Within MS0, AgNa3O2 (Ibam, no. 72) is found to have a ΔH_f of -1.15 eV/atom. Cd5S3Se2 (Immm, no. 71) was studied in MACE-MPA-0 (machine-learned potential), where its ΔH_f equals -0.50 eV/atom.